Simulation summary

* Rb3AsTe3 (space group No. 15): r²SCAN+rVV10 bulk modulus 14 GPa
* tungsten iridium germanide (WIrGe3) (space group No. 116): r²SCAN+rVV10 bulk modulus 174 GPa
* aluminum boride (Al3B8) (space group No. 69): GGA-PBEsol bulk modulus 184 GPa
* Ca3In2Si3O12 (space group Ia-3d): r²SCAN bulk modulus 143 GPa
* W: r²SCAN bulk modulus 321 GPa; vs expt.: bulk modulus = 314 GPa (at low temperature)
* Cu-Ag-Be compound Cu4AgBe3 (space group No. 123): r²SCAN bulk modulus 146 GPa
* BeIn6As4Se4 (space group P-42m): r²SCAN+rVV10 bulk modulus 51 GPa
* lutetium platinum bismuth antimonide (Lu2Pt2BiSb) (space group No. 122): r²SCAN+rVV10 bulk modulus 113 GPa
* cesium aluminum sulfide (CsAlS2) (space group No. 15): r²SCAN bulk modulus 17 GPa
* Sc6Zr2C6NH (space group No. 225): GGA-PBEsol bulk modulus 178 GPa
* La2Fe2Si2N (space group C2/m): r²SCAN bulk modulus 86 GPa
* titanium molybdenum carbide (Ti3Mo4C7) (space group No. 166): r²SCAN bulk modulus 322 GPa
* nickel hafnium oxide (NiHfO3) (space group No. 148): r²SCAN+U bulk modulus 181 GPa
* Gd2Si2O7 (space group No. 227): r²SCAN bulk modulus 237 GPa
* Magnéli phase Ti5O9: r²SCAN+U bulk modulus 187 GPa
* ScGaTi2TaSbO12 (space group No. 8): r²SCAN bulk modulus 209 GPa
* potassium gallium fluoride (KGa2F6) (space group No. 225): r²SCAN bulk modulus 93 GPa
* nickel palladium oxide (NiPd3O8) (space group No. 12): r²SCAN bulk modulus 215 GPa
* thallium nickel manganese oxide (Tl2NiMnO6) (space group No. 146): r²SCAN+U bulk modulus 161 GPa
* yttrium indium telluride (YInTe4) (space group No. 140): r²SCAN+rVV10 bulk modulus 36 GPa
* Na2CaNb3N6 (space group C2/m): GGA-PBEsol bulk modulus 169 GPa
* Li-La-Y-Ga compound Li2LaY2Ga (space group No. 123): r²SCAN bulk modulus 35 GPa
* Hg3Re8Se16 (space group P-1): r²SCAN+rVV10 bulk modulus 45 GPa
* Y3Ta3OsIr4PtSb6 (space group Pmm2): r²SCAN bulk modulus 150 GPa
* Y-Ir compound Y5Ir3 (space group No. 130): r²SCAN bulk modulus 89 GPa
* RbCu2I3 (space group Cmcm): r²SCAN+rVV10 bulk modulus 18 GPa
* manganese gallium silicide (MnGaSi) (space group No. 139): r²SCAN bulk modulus 153 GPa
* BiMnSbO6 (space group No. 149): r²SCAN+rVV10 bulk modulus 159 GPa
* vanadium chromium manganese silicide (V2CrMnSi) (space group No. 160): r²SCAN bulk modulus 133 GPa
* Sr9HO8 (space group No. 139): r²SCAN+rVV10 bulk modulus 88 GPa
* half-Heusler ZrPtPb: r²SCAN bulk modulus 134 GPa
* brownmillerite Sr2In2O5 (space group No. 46): r²SCAN bulk modulus 110 GPa